Computed values

initially unpassivated silver (111) surface with nitrogen adsorbed to an areal density of 13.9 atoms/nm², reaction N(g) → N(surface), surface unit cell of 0.86 nm² by r2SCAN+rVV10 (remark: this method missed its lab check; a rebuilt layer, which a real surface needn't reach; the slab may be too thin) → mean reaction energy (from zero up to this coverage) -2.19 eV
silicon (111) surface, initially bare with a (2×2) adatom and rest-atom structure, with 15.6 × 10¹⁴ Br atoms/cm² adsorbed, reaction Br(g) → Br(surface), surface unit cell of 1.53 nm² by r2SCAN+rVV10 (remark: this method missed its lab check on metals; a rebuilt layer, which a real surface needn't reach) → mean reaction energy (from zero up to this coverage) -2.75 eV
originally adsorbate-free β-Si₃N₄(101̄0) following uptake of 4.5 H atoms nm⁻², reaction H(g) → H(surface), surface unit cell of 1.32 nm² by HSE06//r2SCAN+rVV10 (remark: not checked against measurements; a rebuilt layer, which a real surface needn't reach) → mean reaction energy (from zero up to this coverage) -3.99 eV
Ge(100) 2×1 with both atoms of every dimer bearing one H, and F in place of 0.8 H per nm², reaction H(surface) + HF(g) → F(surface) + H2(g), surface unit cell of 1.28 nm² by rev-vdW-DF2//r2SCAN+rVV10 (remark: r2SCAN+rVV10 missed its lab check on metals) → mean reaction energy (from zero up to this coverage) -0.38 eV